First-principles data

| Formula | Space group | Method | Result |
|---|---|---|---|
| BiMgMnO6 | P-1 | r²SCAN | magnetisation μ0M 0.12 T |
| Co2ScYGe2 | P-3m1, trigonal | r²SCAN | magnetisation μ0M 0.24 T; spin polarization at EF -12 % |
| PuK2O3 | C2/m, monoclinic | r²SCAN | magnetisation μ0M 0.45 T |
| EuKCs2F6 | Fm-3m, cubic | r²SCAN | magnetisation μ0M 0.32 T |
| Co2Ti3VP6O24 | P1, triclinic | r²SCAN+U | magnetisation μ0M 0.080 T |
| Nb2Ti3Zr2 | C2/m, monoclinic | r²SCAN | magnetisation μ0M 0.13 T; spin polarization at EF 13 % |
| AlRh4Fe3 | Pmmm, orthorhombic | r²SCAN | magnetisation μ0M 1.44 T; spin polarization at EF -75 % |
| CoCa2LiN2 | P4_2/mnm, tetragonal | r²SCAN | magnetisation μ0M 0.25 T |
| PdBa8As2 | C2/m, monoclinic | r²SCAN | magnetisation μ0M 0.030 T; spin polarization at EF 16 % |
| ReK2F8 | Pnma, orthorhombic | r²SCAN | magnetisation μ0M 0.074 T |
| Ga2AuRh4Ni | P4/mmm, tetragonal | r²SCAN | magnetisation μ0M 0.30 T; spin polarization at EF -63 % |
| Ga2La3 | C2/c, monoclinic | r²SCAN | magnetisation μ0M 0.048 T; spin polarization at EF -1 % |
| Cu2MnInSe4 | I-42m | r²SCAN | magnetisation μ0M 0.25 T; spin polarization at EF 100 % |
| Al12MoMg16 | R3m, rhombohedral | r²SCAN | magnetisation μ0M 0.016 T; spin polarization at EF -5 % |
| Co5Zr4Sc | P4/mmm, tetragonal | r²SCAN | magnetisation μ0M 0.30 T; spin polarization at EF 58 % |
| Fe22TiB6 | Fm-3m, cubic | r²SCAN | magnetisation μ0M 2.00 T; spin polarization at EF -59 % |
| MgTi3Ir4 | R-3m | r²SCAN | magnetisation μ0M 0.17 T; spin polarization at EF 66 % |
| Hf3NbV8 | R3m | r²SCAN | magnetisation μ0M 0.17 T; spin polarization at EF -14 % |
| PuMgRbCl6 | P-31c, trigonal | r²SCAN+rVV10 | magnetisation μ0M 0.21 T |
| RuMn4Ta | F-43m, cubic | r²SCAN | magnetisation μ0M 0.16 T; spin polarization at EF 10 % |
| Cs3RuF6 | C2/m | r²SCAN | magnetisation μ0M 0.054 T |
| EuCuP2O7 | P-1 | r²SCAN | magnetisation μ0M 0.54 T; spin polarization at EF 100 % |
| BiGaZr6 | Pm-3, cubic | r²SCAN | magnetisation μ0M 0.12 T; spin polarization at EF 8 % |
| RuGdEuH6 | F-43m, cubic | r²SCAN | magnetisation μ0M 1.77 T; spin polarization at EF 29 % |